We ran DFT (LDA) on rhombohedral MgHgS2 in R3m and found that its compression modulus is 63 GPa. When tetragonal LaAuAl3 in I4mm is calculated with revPBE, the electronic density of states near the Fermi level (within about 0.2 eV) is 0.269 states/eV per atom. We ran DFT-PBEsol on rhombohedral Mg3ZnSn2O8 in R-3m (+0.8% [0001] uniaxial strain) and found that its volume is 11 Å^3/atom. When La2S2Te in I4/mmm (at 4 GPa) is calculated with DFT-PBEsol, the unit cell dimension a is 4.421 Å, the c lattice constant is 13.63 Å, the density is 5.854 g/cm3, the average nearest-neighbor distance is 2.894 Å, the shortest center-to-vertex distance in the S coordination polyhedron is 2.712 Å and the maximum first-shell S–neighbour separation r_max is 2.712 Å.